DFT results

LaMgCo2 (space group Pmma) | DFT (r2SCAN) | crystal density: 5.86 g/cm³ | energy relative to the most stable decomposition products: 43 meV/atom | E_coh per atom: 3.81 eV/atom | density of states at the Fermi level: 0.56 per eV per atom
Cs1 F14 H4 N1 Si1 (space group P1, no. 1) | DFT (r2SCAN) | crystal density: 2.56 g/cm³ | E_coh per atom: 3.42 eV/atom
Al2 Hf1 S5 (space group I4₁/amd, no. 141) | r²SCAN+rVV10 | crystal density: 4.06 g/cm³ | energy relative to the most stable decomposition products: 28 meV/atom | E_coh per atom: 5.13 eV/atom
Fe2 Pb1 Ru3 Y12 (space group Immm, no. 71) | DFT (r2SCAN) | crystal density: 6.08 g/cm³ | energy relative to the most stable decomposition products: 50 meV/atom | E_coh per atom: 4.73 eV/atom | density of states at the Fermi level: 0.80 per eV per atom
Cu3 Nb1 O6 (space group Ia-3, no. 206) | DFT (r2SCAN) | crystal density: 5.82 g/cm³ | energy relative to the most stable decomposition products: 101 meV/atom | E_coh per atom: 4.89 eV/atom
Pt3 Sb1 (space group I4/mmm, no. 139) | DFT (r2SCAN) | crystal density: 17.46 g/cm³ | energy relative to the most stable decomposition products: 78 meV/atom | E_coh per atom: 5.06 eV/atom | density of states at the Fermi level: 0.14 per eV per atom
Ge1 S4 Te1 (space group P1, no. 1) | r²SCAN+rVV10 | crystal density: 3.47 g/cm³ | energy relative to the most stable decomposition products: 49 meV/atom | E_coh per atom: 3.30 eV/atom | density of states at the Fermi level: 0.06 per eV per atom
LiMgMnMoO4 (space group I-4m2) | r²SCAN+U | crystal density: 5.06 g/cm³ | energy relative to the most stable decomposition products: 15 meV/atom
Pb7C2 (space group P21/m) | DFT (r2SCAN) | crystal density: 10.31 g/cm³ | energy relative to the most stable decomposition products: 103 meV/atom | E_coh per atom: 3.78 eV/atom | density of states at the Fermi level: 0.41 per eV per atom
Al4 Co8 Fe1 Zr3 (space group Pm-3m, no. 221) | DFT (r2SCAN) | crystal density: 7.15 g/cm³ | energy relative to the most stable decomposition products: 43 meV/atom | E_coh per atom: 5.05 eV/atom | density of states at the Fermi level: 0.26 per eV per atom
Co1 O6 Ru1 Zr1 (space group Pna2₁, no. 33) | r²SCAN+U | crystal density: 6.25 g/cm³ | energy relative to the most stable decomposition products: 45 meV/atom
O18 Ru3 Te3 Y1 (space group R32, no. 155) | DFT (r2SCAN) | crystal density: 5.21 g/cm³ | energy relative to the most stable decomposition products: 78 meV/atom | E_coh per atom: 4.47 eV/atom